Computed values

* MgCu3 in R-3m: revPBE (remark: doubtful: it includes the strain energy of another functional's geometry) ΔHf 0.13 eV/atom